formula	symmetry	system	method	surface energy [J/m²]
Rb2MgBr4	I4/mmm	(001) surface	r²SCAN+rVV10	0.16
Ba11Sr4LuO16 (001)	I4/mmm	-	r2SCAN meta-GGA	0.39
HfTa3Ga2	Fmm2	(101) surface	r2SCAN meta-GGA	2.42
Ba3TiO5	I4/mcm	(100) surface	r2SCAN meta-GGA	0.68
Zn2Ge2SbAs3 (201)	C2	-	r²SCAN+rVV10	0.81
Y2MgSe4	Fd-3m	(311) surface	r²SCAN+rVV10	0.80
TbZnGe (10-14)	P63/mmc	-	r2SCAN meta-GGA	1.22
α-Cu3V2O8	P-1	(001) surface	r²SCAN+U	0.59
Pd2CuGa6 (01-12)	P-3m1	-	r2SCAN meta-GGA	1.04
TiNb2O7 (001)	P1	-	r2SCAN meta-GGA	0.63
HfZr3C2 (0001)	R-3m	-	r2SCAN meta-GGA	2.33
Hf2Mo2C3 (101)	C2/m	-	r2SCAN meta-GGA	2.22